According to DFT-r2SCAN, Hf2CoPt (space group Cmcm) has a net magnetization of 0.0 μB/atom.
According to r2SCAN+rVV10, PuI2Br (space group Immm) has a net magnetization of 1.2 μB/atom.
At the r2SCAN+U level, MgO12V5 (space group P1) shows a net magnetization of 0.2 μB/atom.
According to r2SCAN+U, BiCoF6Rb (space group P3) has a net magnetization of 0.3 μB/atom.
According to DFT-r2SCAN, AgF6KRh (space group P312) has a net magnetization of 0.1 μB/atom.
According to r2SCAN+rVV10, K2MnSe6Zr2 (space group C2/m) has a net magnetization of 0.0 μB/atom.
At the DFT-r2SCAN level, CoSc3Zr (space group C2/m) shows a net magnetization of 0.1 μB/atom.
According to DFT-r2SCAN, Na2O6PuTl3 (space group C2/m) has a net magnetization of 0.0 μB/atom.